Within DFT (r2SCAN), nitrogen at the oxygen position in monoclinic Ga₂O₃ (charge +2, at a 3-fold site of O, C1 symmetry, local vibrational mode: the only one, mainly a stretch of O-N) (remark: its lab check passed, but had no case like this) is found to have a ν_harm(¹⁵N) − ν_harm(¹⁴N) for isotopic substitution of the defect N of -20.3 1/cm and a Δω_harm (¹⁶O → ¹⁸O at an O site 1.37 Å from the defect N) of -25.9 1/cm.

An O atom (neighbours Ga at 1.92 Å (which has 5 O), Zn at 1.98 Å (5 O), Zn at 2.02 Å (4 O), In at 2.24 Å (6 O)) in a-InGaZnO₄ (no defects, quench no. 7, restructured to lower energy, spectral broadening 1 eV, energy calibration based on the experimental peak position of ZnO) was studied in LAK with a full core hole on r²SCAN geometries (remark: not checked against measurements; a learned potential made the glass), where its cross section at the 1st of 3 maxima in the O K-edge NEXAFS spectrum equals 1.25 Mb, its absolute height of the 2nd of 3 peaks in the oxygen K-edge absorption spectrum equals 0.53 Mb and its O K-edge XAS peak height (absolute cross section, 3rd of 3 peaks) equals 0.72 Mb.

Within DFT (r2SCAN), the 12 O atoms (those within 4 Å of the defect) at interstitial H (charge -1; as H on metal; nearest metals Ga at 1.6 Å, Ga at 2.0 Å, Ga at 2.4 Å, In at 3.1 Å and Ga at 3.2 Å) in amorphous In-Ga mixed oxide with a molar In-to-Ga ratio of 1:5 (remark: not checked against measurements; a learned potential made the glass; usually not the lowest form at this charge; without the cell's charged background, about 0.2 eV higher per unit of positive charge) is found to have an initial-state contribution to the mean oxygen 1s binding-energy shift from the same atoms in the absence of the defect of -0.13 eV.

Within transition-state theory on optB88-vdW//r²SCAN+rVV10 (no better than guessing on published processes), the initial uptake of HfCl4 after the inhibitor butanal (100 Pa; a layer with a one-molecule gap in each cell wherever it stays) on bare cobalt(0001) versus amorphous SiO₂, OH coverage 4.1 nm⁻² (precursor partial pressure 10 Pa) (remark: r2SCAN+rVV10 missed its lab check on sticking probabilities; first steps on ideal surfaces, not a film's selectivity; one patch of a glass that a learned potential made; the slab has a lower form; this approach missed its lab check on selectivity; uptake on Co(0001) is rough) is found to have a decadic logarithm of the uptake rate ratio r(Co(0001))/r(SiO₂) at 150 °C of -10.9 and a decadic logarithm of the uptake rate ratio r(Co(0001))/r(SiO₂) at 250 °C of -9.6.

gaseous [GaH2(OMe)]2 was studied in PBE0-D3(BJ), where its Ga-H bond length (central atom to ligand) equals 1.549 Å, its Ga-O bond length (central atom to ligand) equals 1.949 Å, its IAO atomic charge at the Ga center equals 0.70 e, its central-atom Ga charge from Bader charge analysis equals 1.46 e and its interatomic distance between the two central atoms equals 2.942 Å.

the gas-phase reaction SnMe3(NHMe) → SnHMe3 + HN=CH2 was studied in ωB97M-V//PBE0-D3(BJ) (remark: not checked against measurements), where its ΔH(298 K) of reaction equals 102.6 kJ/mol, its G(products) − G(reactants) at 298 K and 1 bar equals 60 kJ/mol, its G(products) − G(reactants) at 500 K and 1 bar equals 30 kJ/mol and its G(products) − G(reactants) at 700 K and 1 bar equals 0.0 kJ/mol.

Within binary-encounter-Bethe (BEB) theory on Hartree-Fock orbitals with an ωB97M-V threshold, gaseous ZrCp(NH2) (name: amido(cyclopentadienyl)zirconium) (remark: not checked against measurements; Hartree-Fock's electronic state may differ from DFT's) is found to have a 50 eV total electron ionisation (EI) cross-section of 18.5 Å², a 70 eV total electron ionisation (EI) cross-section of 19.1 Å², a 100 eV total electron ionisation (EI) cross-section of 18.3 Å², a 200 eV total electron ionisation (EI) cross-section of 14.3 Å², a 500 eV total electron ionisation (EI) cross-section of 8.33 Å² and a 1000 eV total electron ionisation (EI) cross-section of 5.03 Å².

F_i at the fcc Cu asymmetric Σ75 (3 4̄ 0)/(2 1̄1 10) GB (52.2° misorientation) (MLFF-screened site, rank 57 out of 62 counting from the most stable, areal solute concentration 1.04 atoms/nm²) was studied in DFT (r2SCAN) (remark: not checked against measurements; it moved off that site as it relaxed), where its segregation energy E_seg, referenced to the lowest-energy site in bulk Cu (negative means segregation is favorable) equals -1.08 eV.

The reaction N-H* + N-Hf(NEtMe)3* → (N)2Hf(NEtMe)2* + HNEtMe (later ligand exchange; following N-H* + Hf(NEtMe)4 → N-Hf(NEtMe)3* + HNEtMe; the grafted Hf is bonded to one NH and one NH2 of the surface) on NH₂/NH-terminated β-Si₃N₄(0001) (6.0 NH₂ nm⁻², 6.0 NH nm⁻²) (slab model with a 1.50 nm² lateral cell) was studied in transition-state theory on RPBE//r²SCAN+rVV10 (remark: r2SCAN+rVV10 missed its lab check on barriers), where its log10(k/s⁻¹) at 100 °C equals 1.6, its log10(k/s⁻¹) at 200 °C equals 4.0, its log10(k/s⁻¹) at 300 °C equals 5.5 and its log10(k/s⁻¹) at 400 °C equals 6.6.

the gas-phase ligand-exchange reaction Ir(CH₂CHCH₂)(CO)₃ + Al(CH₃)₃ → Ir(CH₃)(CO)₃ + Al(CH₂CHCH₂)(CH₃)₂ was studied in r²SCAN-D4//ωB97X-D3(BJ) (remark: not checked against measurements; the saddle lies below the separated products; part of the path wasn't followed, so the barrier may be higher; a lower saddle may exist), where its activation enthalpy at 298 K relative to the separated reactants on the singlet surface equals 42.7 kJ/mol.

Within ωB97M-V/SMD//B3LYP-D4, the first transition state in the aqueous cleavage of the Si-O bond of Si(OH)3-OSn(OH)3 (a cluster model of a silicate of Sn) by HF (3 further explicit waters, etchant at 1 mol/L, associative path; at this point: Si-F forms) is found to have a Si-O Wiberg bond order (bond to the leaving group) of 0.61, a central Si atomic charge (IAO) of 1.93 e, a charge of the departing O atom in the intrinsic atomic orbital basis of -0.84 e and a Wiberg bond index of the forming Si–F bond of 0.20.

loss of hydrogen to the surface, cyclo[CCHCHCHCHCH]* → cyclo[CCCHCHCHCH]* + H*, on Ru/Si-terminated CsCl-type RuSi(110) was studied in RPBE//rev-vdW-DF2, where its forward barrier Ea,fwd, referenced to the adsorbed reactant equals 0.74 eV.

Within LAK on r²SCAN geometries, an In atom (with a share of the trapped electrons; neighbours O at 2.09, 2.14, 2.14 and 2.28 Å; nearest metal In at 3.08 Å; 1.81 Å from the defect) at an O vacancy holding one H (charge -1; as H on metal; the missing O was bonded to 3 In; nearest metals In at 1.8 Å, In at 1.9 Å, In at 2.2 Å, In at 3.5 Å and In at 3.5 Å) in a-In₂O₃ (remark: such values missed their lab check, which had only other elements; a learned potential made the glass; it may ionize in a larger cell; metals trap two of the electrons, and in HSE06 such forms are almost never as stable as charge +1) is found to have a ¹¹⁵In quadrupole coupling C_Q (eQV_zz/h) of -212 MHz and a quadrupole asymmetry parameter η of 0.81.

Within harmonic transition-state theory on rev-vdW-DF2, the splitting of surface-bound HCOOH into surface-bound HCOO and one H adatom on Ru(0001) with C6H5C2H5 preadsorbed at an areal density of 1.3 nm⁻² (1.59 nm² cell, PhEt: ethylbenzene) (remark: this method missed its lab check on clean surfaces' barriers) is found to have a log10 of the forward rate constant in s⁻¹ at 200 °C of 12.3, a log10 of the forward rate constant in s⁻¹ at 300 °C of 12.4, a log10 of the forward rate constant in s⁻¹ at 400 °C of 12.5 and a log10 of the reverse rate coefficient in s⁻¹ per surface site at 300 °C, for unit coverages of the reacting species of 1.6.

breakdown of Al(CH₃)₂F already adsorbed on Al/Rh-terminated RhAl(110) into Al(CH₃)F* and CH₃* was studied in optB88-vdW//rev-vdW-DF2 (remark: the same calculation in rev-vdW-DF2 missed its lab check), where its forward barrier Ea,fwd, referenced to the adsorbed reactant equals 0.06 eV and its transition-state energy referenced to the vapour-phase reactant equals -1.62 eV.

Within HSE06-D3//r²SCAN+rVV10, ZrCl₄ on 4H-SiC(0001) terminated by one OH group per surface Si atom (1.02 intact molecules per nm²) (remark: not checked against measurements; an idealized termination) is found to have an electronic adsorption energy ΔE_ads, exothermic negative of -0.55 eV.

Within DFT (r2SCAN), GaN (wurtzite), Mg content 8.33% and Hf content 8.33% of cation sites ((0001) film, biaxial strain ε = -2%, one Ga₄₀Mg₄Hf₄N₄₈ quasirandom cell, no domain walls) (remark: the same calculation in r2SCAN+rVV10 missed its lab check) is found to have a piezoelectric charge constant d33,f of a clamped film, perpendicular to the film plane of 2.24 pm/V.

N on O's site in amorphous In-Ga-Zn oxide (In:Ga:Zn = 2:3:1) (at an O site originally bonded to Ga at 1.94 Å, Ga at 2.06 Å, In at 2.23 Å, In at 2.37 Å) was studied in DD-PBE0 (remark: a learned potential made the glass; not checked against measurements, and a related check on crystals missed; one site in one model), where its energy change on filling the oxygen vacancy from ½N₂ (charge 0 before and -1 after, Fermi level at the conduction band edge, negative if favourable) equals -0.93 eV and its energy change on filling the oxygen vacancy from ½N₂ (charge +2 before and -1 after, Fermi level at the conduction band edge, negative if favourable) equals -1.70 eV.

substitutional La on the Ti site in the TiN(001)/m-HfO₂(010)/TiN(001) MIM stack, O-rich by 3.7 per nm² (electrode surface layer at interface 1, local coordination 5×N + 1×O, areal concentration 9.4×10¹³ cm⁻²) was studied in DFT (r2SCAN) (remark: one site in one model), where its shortest interatomic distance from the La atom to a bonded neighbor, O equals 2.21 Å and its Bader charge of the La atom equals 1.90 e.

the Al adatom on Al/Sc-terminated C15 Al2Sc(110) (most stable termination, unreconstructed) was studied in DFT (PBEsol) (remark: not checked against measurements; this ideal face wouldn't be stable in equilibrium), where its E_f^eff at 300 °C (relative to stoichiometric bulk) equals 0.00 eV.

Mo in place of one Si atom 5.1 Å below the Si-terminated C49-TiSi2(021) surface (axes a < c < b) was studied in rev-vdW-DF2 (remark: the real surface would probably be partly covered by its own adatoms), where its Mo height above the topmost atoms of the clean surface equals -4.97 Å, its deviation of the molybdenum atom from the regular lattice position equals 0.13 Å, its distance between Mo and the closest Si atom equals 2.55 Å, its distance between Mo and the closest Ti atom equals 2.65 Å, its atoms-in-molecules (AIM) charge of molybdenum equals -0.08 e and its largest host-lattice atomic displacement u_max equals 0.29 Å.

Within scalar-relativistic LDA, an isolated system of one neutral lithium atom and one neutral titanium atom (unrestricted formalism, lowest electronic state obtained) (remark: unlike r2SCAN's) is found to have a difference between the numbers of majority- and minority-spin electrons at 0.125 Å of 1, a difference between the numbers of majority- and minority-spin electrons at 1.1 Å of 1, a difference between the numbers of majority- and minority-spin electrons at 1.2 Å of 1 and a difference between the numbers of majority- and minority-spin electrons at 1.3 Å of 1.

Within DFT (r2SCAN), a substitutional H on an O site in amorphous indium gallium oxide (In/Ga = 3/1) (one H–Ga bond (1.58 Å) and one H–In bond (1.94 Å), first O neighbour of H at 2.50 Å, defect in the -1 charge state) (remark: a learned potential made the glass; this method's wavenumbers just missed their lab check) is found to have an ω_max of H (harmonic) of 1906 1/cm and a net charge on H by Bader partitioning of -0.42 e.

Within optB88-vdW//r²SCAN+rVV10, the reaction O-H* + MoOCl4 → O-MoCl4(OH)* on a-Si₂N₂O with mixed termination (1.7 NH₂ + 3.4 OH + 3.4 NH per nm²) (1.18 nm² of surface per supercell) (remark: r2SCAN+rVV10 missed its lab check on barriers; a higher saddle may lie on the way; its edge-sharing tetrahedra may be unusually reactive; one patch of a glass that a learned potential made; the slab has a lower form) is found to have an ETS − EIS, with the adsorbed state as initial state (IS) of 0.70 eV and an apparent activation energy relative to the separated reactants of -0.50 eV.

the gas-phase dissociative electron attachment e⁻ + SiH2(PMe3) → SiH(PMe3) + H⁻ was studied in r²SCAN-D4//ωB97X-D3(BJ) (remark: not checked against measurements), where its reaction threshold energy from thermochemistry at 0 K equals 2.41 eV.

Cleavage fracture on (100) planes in CoSi₂ [Fm3̄m] (fluorite, interlayer spacing at the cut 1.33 Å, complementary Co and Si terminations) was studied in r²SCAN+rVV10 on r²SCAN geometries (remark: not checked against measurements; r2SCAN probably overstates the clean faces' magnetism), where its ideal work of separation to form two surfaces relaxed with (1×1) periodicity equals 5.71 J m⁻², its rigid W_sep (both faces together, unrelaxed) equals 5.75 J m⁻² and its rigid-block cohesive strength estimated at the separation of maximum traction in r2SCAN equals 31.9 GPa.

Within DFT (r2SCAN), anti-NiAs-type RhB (remark: not checked against measurements) is found to have a product of bulk resistivity and electron mean free path for current along a, with constant mean free path of 22.7 ×10⁻¹⁶ Ω m², a ρλ along the c axis at constant λ of 13.1 ×10⁻¹⁶ Ω m² and a ρλ averaged over directions at constant λ of 18.3 ×10⁻¹⁶ Ω m².

the gas-phase dissociation Ir(MeCp)(CO) → Ir(MeCp) + CO was studied in PBE0-D3(BJ)//ωB97X-D3(BJ) (remark: not checked against measurements; a ground state's spin is unsure), where its ΔE_diss(0 K) equals 3.18 eV.

Within DFT (r2SCAN), a Zn atom (bonded to 5 O at 2.01 to 2.18 Å) in a-In–Ga–Zn–O with cation ratio In:Ga:Zn = 10:1:1 (pristine structure from quench run 2) (remark: such values missed their lab check; a learned potential made the glass) is found to have a nuclear quadrupole coupling constant C_Q of ⁶⁷Zn of 25.5 MHz and a quadrupole asymmetry parameter η of 0.54.

The reaction O-H* + Si3H8 → O-SiH2(SiH3)* + SiH4 on amorphous SiO₂ with 4.1 OH/nm² (1.45 nm² of surface per supercell) was studied in r²SCAN+rVV10 (remark: this method missed its lab check on barriers; one patch of a glass that a learned potential made; the slab has a lower form), where its ETS − EIS, with the adsorbed state as initial state (IS) equals 1.85 eV and its apparent activation energy relative to the separated reactants equals 1.20 eV.

Within B2GP-PLYP-D3(BJ)//ωB97X-D3(BJ), the appearance of Cl⁺ from gaseous GeCl₂(OH)₂ under electron impact (co-products: GeCl(OH)₂ + 2 e⁻) (remark: not checked against measurements) is found to have a reaction threshold energy from thermochemistry at 0 K of 16.84 eV.

Within hybrid DFT (HSE06), chlorine at the oxygen position in rutile SnO₂ [P4₂/mnm] (μi = μi(pure element) for every species) (remark: not checked against measurements) is found to have a ΔHf (EF = E_VBM + Eg/2) of 2.29 eV, a most stable charge state with the Fermi level at midgap of 1 e and a charge-state +1 formation energy (EF at the VB maximum) of 0.86 eV.